Computed values

1. SiCl2CH3 on Si-terminated C54-TiSi2(111): rev-vdW-DF2 d(Si_ads–Ti_surf), shortest 2.66 Å, C-H bond length of the adsorbed species 1.10 Å, C-Si bond length of the adsorbed species 1.89 Å, longest Si-Cl bond length in the adsorbate 2.15 Å
2. SiH3 on the mixed silicon/titanium-terminated Ti5Si3 (0001) surface: rev-vdW-DF2 (remark: the program warned about an electronic state) d(Si_ads–Ti_surf), shortest 2.55 Å, d(H_ads–Ti_surf), shortest 2.01 Å, longest Si-H bond length in the adsorbate 1.58 Å
3. SiH3 on clean TiN(100), intact molecule, surface coverage 0.86 nm^-2: rev-vdW-DF2 (remark: the program warned about an electronic state) length of the shortest adsorbate-to-surface Si-Ti bond 2.65 Å